DFT results

At the DFT-r2SCAN level, F substituting for P in ZB indium phosphide (q = +2, F displaced from the lattice site after relaxation) shows a fluorine–indium separation (2 closest In atoms neighbouring F or its initial position) of 2.27 Å, a fluorine–indium separation (3rd closest In atom neighbouring F or its initial position) of 3.43 Å and a distance r(F–In) to the 4th nearest In (counting atoms neighbouring F or its site before relaxation) of 3.56 Å.